Task: estimate the r2SCAN result for Ga4HgP4Se (#160).
Answer: formation energy -0.45 eV/atom

Q: What does LDA give for NNi2W3 (#213) (remark: doubtful: it includes the strain energy of another functional's geometry)?
A: The formation energy is -0.36 eV/atom.